Calculations on an O self-interstitial in A-La2O3 (charge +1, spin 1/2, about Ci symmetry, nucleus: La with 7 O at 2.36 to 2.73 Å, 4.73 Å from the atom with the most spin, mean of 2 alike) with r²SCAN on HSE06 geometries (remark: this charge is never the stable one; the isotropic part lacks core polarization) yield a ¹³⁹La Fermi contact hyperfine coupling of 1.92 MHz and an anisotropic ¹³⁹La hyperfine coupling constant b (A∥ = a + 2b) of 1.72 MHz.